{"formula": "cubic LiZrPdAl", "sg": "F-43m", "case": "Na substituting for Li (Na_Li), 1 in 8", "xc": "r2SCAN+D3(BJ)-ATM", "computed widest gap near the Fermi level [eV]": 0.891, "computed gap between filled and empty levels [eV]": 0.891}
{"formula": "trigonal zinc oxide", "sg": "P3m1", "case": "neutral interstitial O (O_i), 30-atom cell", "xc": "HSE", "computed widest gap near the Fermi level [eV]": 2.496, "computed gap between filled and empty levels [eV]": 2.496, "experimental value": "undoped ZnO (wurtzite, P63mc): band gap = 3.2 eV"}
{"formula": "NiSnF6", "sg": "R-3", "case": "In substituting for Sn, 1 in 4", "xc": "HSE", "computed widest gap near the Fermi level [eV]": 4.196, "computed gap between filled and empty levels [eV]": 0.000, "net spin moment of the cell [μB]": 9, "largest spin moment on one atom [μB]": 2.006}
{"formula": "rhombohedral Na2AgSbCl6", "sg": "R3", "case": "neutral O in an interstitial position (O_i), 40-atom cell", "xc": "HSE", "computed widest gap near the Fermi level [eV]": 3.219, "computed gap between filled and empty levels [eV]": 3.219}
{"formula": "FrKCl2", "sg": "R-3m", "case": "Rb substituting for K, 1 in 7", "xc": "DD-RSH-CAM", "computed widest gap near the Fermi level [eV]": 8.211, "computed gap between filled and empty levels [eV]": 8.211}
{"formula": "tetragonal In3Ga5Sb8", "sg": "P-4m2", "case": "Cd substituting for In (Cd_In) (site 2 of 2), 1 in 6", "xc": "HSE", "computed widest gap near the Fermi level [eV]": 0.283, "computed gap between filled and empty levels [eV]": 0.000}
{"formula": "monoclinic PtS2O8", "sg": "C2/m", "case": "Sb substituting for Pt (Sb_Pt), 1 in 4", "xc": "r2SCAN+D3(BJ)", "computed widest gap near the Fermi level [eV]": 0.823, "computed gap between filled and empty levels [eV]": 0.587}
{"formula": "monoclinic Ba2SrCaSe4", "sg": "P2/m", "case": "neutral interstitial Ba (Ba_i), 32-atom cell", "xc": "GGA-PBEsol", "computed widest gap near the Fermi level [eV]": 1.750, "computed gap between filled and empty levels [eV]": 0.000}